Within DFT (PBEsol), perovskite SnCdO3 is found to have an energy relative to the R32 structure of -25.97 meV/atom.
Within DFT (PBE), AlYO3 in Pnma (remark: doubtful: it includes the strain energy of another functional's geometry) is found to have an energy relative to the R32 structure of -221.6 meV/atom.
ZnSnO3 in R32 (started as R3) was studied in rigid-ion Morse (force field), where its energy relative to the R32 structure equals 0.000 meV/atom.